First-principles data

We ran TASK on r²SCAN geometries on Zr-doped SnO₂ (P42/mnm, 4.17% of Sn sites substituted, 1.1×10²¹ cm⁻³) (non-SOC calculation, ordered array of neutral impurities, host at its undoped r2SCAN lattice constants) (remark: not checked against measurements) and found that its number of itinerant carriers in the host bands per dopant is 0.00.
When Mo substituting for Cu (MoCu) in CuAl₂ [I4/mcm, No. 140] is calculated with PBEsol + defect scattering theory (remark: not checked against measurements), the direction-averaged residual resistivity per atomic percent in the dilute limit is 17.1 μΩ cm per at.%.
We ran r²SCAN with HSE06 band edges on Er substituting for La (ErLa) in hexagonal La₂O₃ [P3̄m1, No. 164] (remark: r2SCAN misplaces the host's 4f levels; the host's gap may be too narrow; the carriers probably lie mostly on the host's atoms) and found that its ε(0/−) − E_v is 4.87 eV and its E_c − ε(0/−) is 0.42 eV.
When gaseous SiOF2 (name: difluorooxosilicon) is calculated with ωB97M-V//ωB97X-D3(BJ), the Si 3s weight in the excess-electron MO of the relaxed anion is 33 %, the Si 3p weight in the excess-electron MO of the relaxed anion is 24 %, the O 2p weight in the excess-electron MO of the relaxed anion is 20 %, the F 2p weight in the excess-electron MO of the relaxed anion is 10 %, the fraction of the relaxed anion's excess-electron orbital outside the occupied free-atom shells is 11 % and the root-mean-square orbital radius r_rms of the excess electron (relaxed anion) is 1.7 angstrom.